{"compound": "ordered In₀.₂Ga₀.₄Al₀.₄Sb", "space_group": "Imm2, orthorhombic", "method": "DFT (PBEsol)", "electron effective mass [m₀]": 0.03}
{"compound": "RbKNaBi", "space_group": "F4̄3m, cubic", "method": "HSE06 hybrid DFT", "electron effective mass [m₀]": 0.06}
{"compound": "CdZn3S2Se2", "space_group": "Pm", "method": "DFT (PBEsol)", "electron effective mass [m₀]": 0.12}
{"compound": "Ag₃Al₂GaSe₆", "space_group": "C2, monoclinic", "method": "DFT-LDA", "remark": "doubtful: the gap is so narrow that the bands may be inverted", "electron effective mass [m₀]": 0.06}
{"compound": "SrMgC2O6", "space_group": "R-3", "method": "PBEsol+D3(BJ)", "electron effective mass [m₀]": 1.30}
{"compound": "Li₃TaS₄", "space_group": "P4̄3m, cubic", "method": "PBEsol+SOC", "remark": "doubtful", "electron effective mass [m₀]": 1.94}
{"compound": "ordered GaP₀.₄As₀.₆", "space_group": "C2, monoclinic", "method": "r2SCAN meta-GGA", "electron effective mass [m₀]": 0.08}
{"compound": "Ag₂SiS₃", "space_group": "Cc, monoclinic", "method": "PBEsol+D3", "electron effective mass [m₀]": 0.19}
{"compound": "C₄F₁₂P₂", "space_group": "P1̄, triclinic", "method": "PBEsol+D3(BJ)", "remark": "doubtful", "electron effective mass [m₀]": 3.85}
{"compound": "ordered InSeBr₀.₅I₀.₅", "space_group": "Cm, monoclinic", "method": "DFT-LDA", "remark": "doubtful: it relaxed to a cell whose proportions differ from the given one's by over 8%", "electron effective mass [m₀]": 0.16}
{"compound": "Ba₂MgS₂Br₂", "space_group": "I4/mmm, tetragonal", "method": "MGGAC", "electron effective mass [m₀]": 0.77}
{"compound": "Ra₄S₃O", "space_group": "C2/m, monoclinic", "method": "HISS", "remark": "doubtful", "electron effective mass [m₀]": 0.58}
{"compound": "LaLuCu₂O₂Se₂", "space_group": "P4mm, tetragonal", "method": "mTASK", "electron effective mass [m₀]": 0.30}
{"compound": "Ba2Ag5BiSe6", "space_group": "C2/m", "method": "rev-vdW-DF2", "electron effective mass [m₀]": 0.45}
{"compound": "LiCa2NSe", "space_group": "P4/mmm", "method": "LAK", "electron effective mass [m₀]": 0.39}
{"compound": "Sc₂BiSbO₈", "space_group": "Cmmm, orthorhombic", "method": "DFT-LDA", "electron effective mass [m₀]": 0.30}
{"compound": "Cs₂AgRhCl₆", "space_group": "Fm3̄m, cubic", "method": "r2SCAN meta-GGA", "electron effective mass [m₀]": 0.46}
{"compound": "AuSbTe", "space_group": "C2/c, monoclinic", "method": "r2SCAN meta-GGA", "electron effective mass [m₀]": 0.15}
{"compound": "Cs₂MnCl₄Br₂", "space_group": "I4/mmm, tetragonal", "method": "DFT (PBEsol)", "electron effective mass [m₀]": 0.86}
{"compound": "MgZn₃Hg₂O₆", "space_group": "Pm, monoclinic", "method": "r2SCAN+D3(BJ)-ATM", "electron effective mass [m₀]": 0.30}
{"compound": "InAlO₃", "space_group": "C2/m, monoclinic", "method": "HSE06+D3(BJ)", "electron effective mass [m₀]": 0.31}
{"compound": "LaYTl₂TeS₃", "space_group": "Pm, monoclinic", "method": "DFT (PBEsol)", "electron effective mass [m₀]": 0.96}
{"compound": "ordered Rb₀.₅K₀.₅ZnP", "space_group": "P3̄m1, trigonal", "method": "DFT (PBEsol)", "electron effective mass [m₀]": 0.14}
{"compound": "TiSi₅C₆", "space_group": "P3m1, trigonal", "method": "HISS", "electron effective mass [m₀]": 1.00}